DFT results

Compound	Symmetry	Case	Functional	Remark	Result
TaGe2 (tantalum digermanide)	P3212	Pb_Ge, 1/18 substitution	HSE	doubtful: the average over energy may be far from the value at the Fermi level itself, and can even change the other way	DOS within ~0.4 eV of EF 0.267 states/eV per atom
Al5W2(100) surface	P4/mbm	thickness t = 13.7 Å	HSE	doubtful: it includes the strain energy of another functional's geometry	surface energy 2.28 J m-2
Ti5Hf3N8	R-3m	-	PET-OMat-S (machine-learned potential)	-	elastic stiffness constant C44 171.5 GPa; Poisson's ratio from the Hill-averaged bulk and shear moduli 0.255
RhKRb2Cl6	P-3m1	Te_Cl, 1/18 substitution	r²SCAN	-	total spin moment per cell 1 Bohr magnetons; largest local spin magnetic moment μ_spin 0.423 Bohr magnetons
IrPt2B2	C2/m	(001) surface, 10.8 Å film	r²SCAN	-	surface energy 1.60 J m-2
In4NP3	-	slab model of the (11-20) surface, thickness: approx. 10 Å	LDA	-	electron affinity χ 4.83 eV
CuScBaTe3(110) surface	P21/m	thickness t = 7.6 Å	AM05	-	calculated lowest direct band-gap energy E_dir 1.056 eV
La4Ba2Sb3O2(101) surface	I4/mmm	thickness t = 14.5 Å	WC	-	surface energy 0.87 J m-2
MnCs2Cl6(110) surface	Fm-3m	thickness t = 10.7 Å	WC	-	magnetic moment per atom 0.33 μB per atom
Zr2ZnC	-	(001) film, about 9 Å thick (on the ordered crystal's own axes), with Li for the outermost Zn	GGA-PBEsol	-	DOS within ~0.2 eV of EF 0.836 states/eV per atom
KGeTe3	P-1	Rb-on-K substitution, site fraction 1/6	r²SCAN	-	energy of substitution -0.10 eV
AlAgSTe	Cc	-	vdW-DF-cx	-	hole effective mass (harmonic mean over directions) 0.351 mₑ